formula & space group & system & theory & remark & result \\
\hline
tungsten disulfide & - & ultrathin sheet, 2L, parallel orientation, S eclipsing S & DFT-LDA & - & conduction band minimum below the vacuum level 4.08 eV \\
HfZrNbNiSi$_{4}$ & P1, No. 1 & m/n superlattice, m = 2, n = 2 & PET-OMat-S (machine-learned potential) & - & enthalpy of formation -0.56 eV atom⁻¹ \\
ZnSnSbAs & I2$_{1}$2$_{1}$2$_{1}$, No. 24 & m/n superlattice, m = 1, n = 1 & GGA-PBEsol & - & enthalpy of formation -0.06 eV atom⁻¹ \\
cadmium chloride & - & ultrathin sheet, bilayer, parallel stacking, Cl above subsurface Cl & HSE & - & conduction band minimum below the vacuum level 3.77 eV \\
VCoCuAl & P4mm, No. 99 & - & GGA-PBEsol & - & N(E) within ~0.4 eV of E$_{F}$ 0.862 states/eV per atom; maximum atom-resolved spin moment 0.001 Bohr magnetons \\
Cd$_{2}$Hg$_{2}$Zn$_{2}$Se$_{3}$S$_{3}$ & Pm, No. 6 & m/n superlattice, m = 1, n = 1 & PBE0 & - & computed E$_{gap}$ 1.87 eV \\
ordered Cd$_{0.25}$Hg$_{0.25}$Zn$_{0.5}$Se$_{0.5}$Te$_{0.5}$ & Pc, No. 7 & m/n superlattice, m = 2, n = 2 & HSE & - & computed E$_{gap}$ 1.15 eV \\
AsSbSe$_{2}$Te & - & ultrathin sheet, bilayer, 180° twist, Se on top of Se & vdW-DF-cx & - & computed E$_{gap}$ 0.45 eV \\
GeBi$_{2}$SeTe$_{3}$ & - & ultrathin sheet, bilayer, 0° twist, Se atop Te & rVV10 & - & length of lattice vector a 4.319 Å; mean nearest-neighbor separation 3.016 Å; thickness d from the bottommost to the topmost atom 26.42 Å; center-to-center interlayer distance 15.04 Å \\
MoRe3 & P-6m2 & - & PET-OMAD-S (machine-learned potential) & - & enthalpy of formation 0.10 eV atom⁻¹ \\
germanium carbide & - & ultrathin sheet, 2L, parallel orientation, C eclipsing C & DFT-LDA & - & computed E$_{gap}$ 1.29 eV \\
V2CP MAX phase & P63/mmc & - & GGA-PBEsol & - & enthalpy of formation -0.80 eV atom⁻¹ \\
TiWV$_{2}$O$_{8}$ & P2, No. 3 & m/n superlattice, m = 2, n = 2 & SCAN & doubtful: it includes the strain energy of another functional's geometry & enthalpy of formation -2.75 eV atom⁻¹ \\
Co2PdPtNi2 & P3m1 & 1 + 1 superlattice & PET-OMat-S (machine-learned potential) & - & elastic stiffness coefficient c$_{44}$ 73.90 GPa \\
Sb2SeTe2 & - & sheet, two layers, turned 180°, Se over Sb & HSE & doubtful & conduction band minimum below the vacuum level 4.00 eV \\
ordered GaSb$_{0.5}$As$_{0.5}$ & P-4m2, No. 115 & m/n superlattice, m = 2, n = 2 & GGA-PBE & doubtful: the k-mesh, or the interpolation on it, may be too coarse & incompressibility 52 GPa \\